According to r2SCAN, trigonal CsRb₃Os₂O₈ in P3̄m1 has a principal component of the electric field gradient at the osmium site of -1.85 ×10²¹ V/m² and an Os quadrupolar asymmetry parameter η_Q of 0.03.
At the r2SCAN with spin–orbit coupling level, orthorhombic KMnVS₃ in Cmcm shows a magnetocrystalline anisotropy constant of 0.034 MJ/m³ and a magnetocrystalline anisotropy (MCA) of 0.014 meV per magnetic atom.